DFT results

With vdW-DF-C09, we obtain for a (10-11)-oriented surface of RuIr2Si2 (P-3m1) (11.4 Å film) a density of electronic states g(E) within roughly 0.2 eV on either side of the Fermi level of 0.617 states/eV per atom.

With PBEsol, we obtain for a (010)-oriented surface of TiSiGe (Fdd2) (10.8 Å film) a density of electronic states g(E) within roughly 0.2 eV on either side of the Fermi level of 0.681 states/eV per atom.

Calculations on a (100)-oriented surface of AgAl3 (P4/nmm) (7.2 Å film) with r2SCAN+D4 (remark: doubtful) yield a density of electronic states g(E) within roughly 0.2 eV on either side of the Fermi level of 0.423 states/eV per atom.

With HSE06, we obtain for a (110)-oriented surface of WMoAl2 (P4mm) (6.8 Å film) a density of electronic states g(E) within roughly 0.2 eV on either side of the Fermi level of 0.497 states/eV per atom.

Calculations on the (100) surface of W4Mn (I4/m) (6.9 Å film) with r2SCAN yield a density of electronic states g(E) within roughly 0.2 eV on either side of the Fermi level of 0.723 states/eV per atom, a spin polarisation of the electronic states near the Fermi level of -8.15 % and a largest atomic spin magnetic moment of 3.665 μB.

Calculations on a (010)-oriented surface of Fe4Pd3Ni (C2/m) (4.1 Å film) with r2SCAN yield a density of electronic states g(E) within roughly 0.2 eV on either side of the Fermi level of 0.650 states/eV per atom, a spin polarisation of the electronic states near the Fermi level of -52.54 % and a largest atomic spin magnetic moment of 3.317 μB.

With SOGGA, we obtain for Mn2FeNi (I-4m2) (remark: doubtful) a density of electronic states g(E) within roughly 0.2 eV on either side of the Fermi level of 0.860 states/eV per atom, a mean Fermi speed of 2.864 10⁵ m/s, a spin polarisation of the electronic states near the Fermi level of 2.72 % and a largest atomic spin magnetic moment of 2.080 μB.

With HSE06, we obtain for the (110) surface of TiTa2NbC4 (P4mm) (8.8 Å film) a density of electronic states g(E) within roughly 0.2 eV on either side of the Fermi level of 0.244 states/eV per atom.

With optPBE-vdW, we obtain for a (110)-oriented surface of V5Mo4 (I4/mmm) (19.3 Å film) a density of electronic states g(E) within roughly 0.2 eV on either side of the Fermi level of 0.943 states/eV per atom.

Calculations on a (101)-oriented surface of ScTi2Co3 (P4/mmm) (11.3 Å film) with r2SCAN+rVV10 (remark: doubtful) yield a density of electronic states g(E) within roughly 0.2 eV on either side of the Fermi level of 0.526 states/eV per atom, a spin polarisation of the electronic states near the Fermi level of 41.59 % and a largest atomic spin magnetic moment of 1.458 μB.

With HSEsol, we obtain for the (11-20) surface of CoCu2 (P-6m2) (3.7 Å film) a density of electronic states g(E) within roughly 0.2 eV on either side of the Fermi level of 0.221 states/eV per atom and a largest atomic spin magnetic moment of 2.181 μB.

Calculations on a (11-20)-oriented surface of MgYPt4Al2 (R-3m) (6.4 Å film) with r2SCAN+D3(BJ)-ATM yield a density of electronic states g(E) within roughly 0.2 eV on either side of the Fermi level of 0.521 states/eV per atom.

Calculations on a (110)-oriented surface of CoSn4 (Ccce) (10.9 Å film) with PBEsol yield a density of electronic states g(E) within roughly 0.2 eV on either side of the Fermi level of 0.519 states/eV per atom.

With HSE06, we obtain for the (100) surface of Hf4Fe (I4/m) (3.8 Å film) a density of electronic states g(E) within roughly 0.2 eV on either side of the Fermi level of 0.651 states/eV per atom, a spin polarisation of the electronic states near the Fermi level of -2.22 % and a largest atomic spin magnetic moment of 3.137 μB.

With WC, we obtain for Zr3PtPd2Al3 (P-62m) a density of electronic states g(E) within roughly 0.2 eV on either side of the Fermi level of 0.724 states/eV per atom.

Calculations on a (010)-oriented surface of Au6Ag2Ge (Cmmm) (7.0 Å film) with HSE06 yield a density of electronic states g(E) within roughly 0.2 eV on either side of the Fermi level of 0.324 states/eV per atom.